{"formula": "H-terminated Si(110) with an additional 9.6 H per nm²", "case": "recoil ejection of SiH3 from the surface, single 8.292 eV recoil event, entire SiH₃ fragment knocked perpendicularly away from the surface, initially held by 1 Si–Si bond with its Si atom 2.44 Å lower than the highest atom, lateral cell area 1.25 nm², 0 K", "xc": "r2SCAN molecular dynamics", "attractive force drawing SiH₃ back to the surface after 118.01 fs [eV/Å]": 0.63, "attractive force drawing SiH₃ back to the surface after 131.8 fs [eV/Å]": 0.35}